Simulation summary

Calculations on Br(ads) on Mo(110) predosed with I to 5.3 atoms per nm² (A = 1.12 nm²) with RPBE//rev-vdW-DF2 (remark: the same calculation in rev-vdW-DF2 missed its lab check on clean surfaces; the layer rearranges into a higher form than its reference, and a lower one may exist) yield an adsorption energy E_ads (negative = bound) of -2.52 eV and a change in E_ads with respect to the pristine surface (positive = less strongly bound) of 0.93 eV.
Calculations on the reaction [C4H12NSi]* + Ru(dmbd)(CO)3 → [C4H12NSi]Ru(dmbd)(CO)2* + CO (Ru(dmbd)(CO)3 = tricarbonyl(2,3-dimethylbutadiene)ruthenium) at a full inhibitor layer of bis(dimethylamino)dimethylsilane (bound by SiMe2(NMe2)2 + H* → SiC4H12N* + C2H7N; 2.1 per nm²) on amorphous SiO₂ surface bearing 4.1 OH groups per nm² (A = 1.45 nm², P = 10 Pa) with transition-state theory on rev-vdW-DF2//r2SCAN+rVV10 (remark: not checked against measurements; an unconfirmed saddle; one patch of a glass that a learned potential made; the slab has a lower form; with estimated vibrations) yield a log10 of the site-normalised net rate (s⁻¹) at 150 °C, parallel reactions not considered of -18.2, a log10 of the site-normalised net rate (s⁻¹) at 250 °C, parallel reactions not considered of -15.4 and a log10 of the site-normalised net rate (s⁻¹) at 350 °C, parallel reactions not considered of -13.5.
With HSE06, we obtain for interstitial C in monoclinic HfO2 (space group P21/c) (net spin 0 μB at charge 0 and 1 μB at charge -1, in a metastable form at charge 0) (remark: one charge is never the lowest (negative U); the host also self-traps holes; such values missed their lab check) a free-to-bound emission linewidth at 0 K (hole capture in charge state -1) of 0.58 eV.
With rev-vdW-DF2//r2SCAN+rVV10, we obtain for the etch step Cl(g) → Cl (on its neighbour Si), with the surface's Ge-Si (the named bond) parted (the first reaction of Cl• near the Ge-Si dimer bond of (*Si)2(*SiCl)GeCl; Ge in place of the reacting Si atom) on Si(100)-(2×1), with one Cl on each dimer atom (1.18 nm² cell) (remark: r2SCAN+rVV10 missed its lab check on barriers; another bond may react more easily; its electronic state is in doubt; semilocal DFT tends to lower or remove radicals' barriers; the etchant has already bound at the start; the path was followed in a higher electronic state; the saddle may be that of another motion) an activation energy from an intermediate of 0.21 eV.
Calculations on a Ga atom (bonded to 4 O; 3.44 Å from the defect) at interstitial H (charge +1; as a hydroxyl; nearest metals Ga at 2.3 Å, Zn at 2.5 Å, Zn at 2.6 Å, Ga at 2.6 Å and Zn at 2.8 Å) in amorphous InGaZnO₄ generated with a cooling rate of 270 K/ps with LAK on r2SCAN geometries (remark: such values missed their lab check; a learned potential made the glass; includes a lasting rearrangement of the glass) yield a ⁷¹Ga quadrupolar coupling constant C_Q of 10.5 MHz.
Calculations on interstitial fluorine in sapphire (aluminum oxide) with HSE06 (remark: a lower state may be missing; the host's gap may be too narrow; this method missed its lab check) yield a transition level (+/−) above Ev of 2.65 eV and a transition level (+/−) below Ec of 5.46 eV.
Calculations on the reaction HfCl4 → HfCl3* + Cl* at a full inhibitor layer of pivalic acid (bound by tBuCOOH → C5H9O2* + ½ H2; 3.8 per nm²), less one molecule per cell, on bare (0001) face of ruthenium (supercell area of 1.57 nm²) with r2SCAN+rVV10 (remark: not checked against measurements; the inhibitors move aside, over an unknown barrier; the top may be a constrained point on the way into the layer) yield a transition-state energy relative to the separated reactants of -0.06 eV and a change in transition-state energy on inhibition, inhibited minus uninhibited, most favourable site on each surface of 2.76 eV.
Calculations on a Ga atom (bonded to 4 O; 3.07 Å from the defect) at interstitial H (charge -1; as a hydroxyl; nearest metals Zn at 2.3 Å, In at 2.5 Å, In at 2.8 Å, Zn at 2.8 Å and Ga at 3.1 Å) in amorphous phase of In-Ga-Zn-O with 1:1:2 cation stoichiometry with r2SCAN (remark: such values missed their lab check; a learned potential made the glass; it may ionize in a larger cell; metals trap two of the electrons, and in HSE06 such forms are almost never as stable as charge +1; includes a lasting rearrangement of the glass; the sign means little, as η is near 1) yield a ⁷¹Ga quadrupolar coupling constant C_Q of 9.5 MHz and a ηQ of 0.97.